DFT results

| Formula | Space group | System | Method | Remark | Result |
|---|---|---|---|---|---|
| HfC | Fm-3m | Ti interstitial migration | r2SCAN meta-GGA | - | Bader charge of Ti in the lowest-energy configuration 1.24 e; μ(Ti) in the lowest-energy state 0 μ_B; defect-induced volume change upon relaxation, lowest-energy state 22.0 Å3; minimum Ti-C distance in the ground state 1.99 Å; minimum Ti-Hf distance in the ground state 2.40 Å |
| (101)-oriented α-cristobalite SiO₂ with 4.9 × 10¹⁴ surface Cl atoms/cm² | - | O atom (in O3; bonded to O, and to Si of the surface) of reacted O3 (turned into ClO3 (with Cl from the slab, on Si)), adsorbed at a surface density of 0.61 × 10¹⁴ per cm² | r2SCAN ΔSCF on r2SCAN+rVV10 geometries | its lab check passed, but had no case like this; other products may be lower | O 1s BE shift from the substrate line (initial-state part only) 1.00 eV |